Computed values

compound & space group & theory & calculated offset of the absorption onset above the band gap [eV] & photon energy hν at the 10 per micron onset of direct absorption [eV] & α at 589 nm (direct transitions only) [per μm] & theoretical maximum power conversion efficiency of a 0.5 μm thick solar cell from direct absorption [%] \\
\hline
Ag2InSbS4 & Pmn21 & r2SCAN+rVV10 shifted to the HSE06 gap & 0.38 & 2.70 & 0.00 & 12.4 \\
Tl3SBr & C2/m, No. 12 & r2SCAN+rVV10 shifted to the HSE06 gap & 0.56 & 2.14 & 8.1 & 17.4 \\